Computed values

According to ωB97M-V/SMD//B3LYP-D4, the third intermediate in the aqueous cleavage of the Ge-O bond of GeF3-OSi(OH)3 (a cluster model of a silicate of Ge) by water (3 further explicit waters, in pure water, associative path; at this point: adduct) has a Ge-O Wiberg bond order (bond to the leaving group) of 0.38, a partial charge on the central Ge from IAO population analysis of 1.83 e and an IAO partial charge of the leaving oxygen atom of -0.85 e. According to HSE06 hybrid DFT, a pair made of a substitutional fluorine impurity at the oxygen site and an oxygen-on-nitrogen antisite in sinoite (disilicon dinitride oxide) (charge +1, spin 1/2, about C1 symmetry, nucleus: N with 3 Si at 1.70 to 1.74 Å, 3.16 Å from the atom with the most spin) (remark: this charge is never the stable one) has a p-orbital spin population in the atom's PAW sphere of 0.003 electrons. According to TASK on r2SCAN geometries, Bi-doped Si<sub>3</sub>Ge (P-4m2, 1.56% of Ge sites substituted, 1.9×10²⁰ cm⁻³) (ordered alloy supercell, periodic charge-neutral doping, pristine r2SCAN lattice constants, SOC not included) (remark: not checked against measurements) has a separation above the conduction band edge of the valley at 0.33 of the way from Γ to Z, undoped host of 0.254 eV and a Δ(E<sub>valley</sub> − E<sub>CBM</sub>) on doping for the conduction valley at fraction 0.33 from Γ toward Z of 0.029 eV. According to PBE0-D4//rev-vdW-DF2, gaseous HfC10H27N3Si in the saturated vapor over solid Hf2(C6H15NSi)2(NMe2)4 (C6H15NSi has SMILES CC(C)(C)[Si](C)(C)[N-2]) (molecular crystal, space group P21/c, Z = 2 in the primitive cell) (remark: the same calculation in rev-vdW-DF2 missed its lab check on differences between like compounds; melting and decomposition are ignored; this method overstates metal-organics' vapor pressures, on average over tenfold) has a mole fraction x at the 1 Torr vapor-pressure temperature of 4.3e-35.